Simulation summary

monoclinic As<sub>2</sub>Se<sub>2</sub>S in C2/m, no. 12, at a temperature of 300 K; r2SCAN+rVV10; phonon frequency below which 50% of the heat is carried: 43 cm-1; phonon frequency below which 90% of the heat is carried: 98 cm-1
tetragonal MgHgSi<sub>2</sub>As<sub>4</sub> in I-4, no. 82, at a temperature of 300 K; DFT-r2SCAN; phonon frequency below which 50% of the heat is carried: 28 cm-1; phonon frequency below which 90% of the heat is carried: 120 cm-1
trigonal Ca<sub>10</sub>(O<sub>2</sub>)(PO<sub>4</sub>)<sub>6</sub> in P-3, no. 147, at a temperature of 300 K; DFT-r2SCAN; phonon frequency below which 50% of the heat is carried: 72 cm-1; phonon frequency below which 90% of the heat is carried: 200 cm-1
double perovskite La<sub>2</sub>CoFeO<sub>6</sub> in R-3, no. 148, at a temperature of 300 K; r2SCAN+U; phonon frequency below which 50% of the heat is carried: 83 cm-1; phonon frequency below which 90% of the heat is carried: 323 cm-1
ZnBeS2 in Pmn21, at 300 K; DFT-r2SCAN; phonon frequency below which 50% of the heat is carried: 55 cm-1; phonon frequency below which 90% of the heat is carried: 155 cm-1
monoclinic LiCoF<sub>4</sub> in P2<sub>1</sub>/c, no. 14, at a temperature of 300 K; r2SCAN+U; phonon frequency below which 50% of the heat is carried: 90 cm-1; phonon frequency below which 90% of the heat is carried: 209 cm-1
Ca4PdO6 in R-3c, at 300 K; DFT-r2SCAN; phonon frequency below which 50% of the heat is carried: 85 cm-1; phonon frequency below which 90% of the heat is carried: 264 cm-1
trigonal SrZnAsO in P-3m1, no. 164, at a temperature of 600 K; DFT-r2SCAN; phonon frequency below which 50% of the heat is carried: 49 cm-1; phonon frequency below which 90% of the heat is carried: 135 cm-1
monoclinic SrP<sub>2</sub>O<sub>6</sub> in P2<sub>1</sub>/c, no. 14, at a temperature of 300 K; DFT-r2SCAN; phonon frequency below which 50% of the heat is carried: 60 cm-1; phonon frequency below which 90% of the heat is carried: 521 cm-1
orthorhombic Ba<sub>2</sub>CaBi<sub>2</sub> in Cmc2<sub>1</sub>, no. 36, at a temperature of 600 K; r2SCAN+rVV10; phonon frequency below which 50% of the heat is carried: 24 cm-1; phonon frequency below which 90% of the heat is carried: 56 cm-1
hexagonal ZnO in P6<sub>3</sub>mc, no. 186, at a temperature of 300 K; DFT-r2SCAN; phonon frequency below which 50% of the heat is carried: 78 cm-1; phonon frequency below which 90% of the heat is carried: 160 cm-1
Ba4Hf3O10 in I4/mmm, at 600 K; DFT-r2SCAN; phonon frequency below which 50% of the heat is carried: 69 cm-1; phonon frequency below which 90% of the heat is carried: 317 cm-1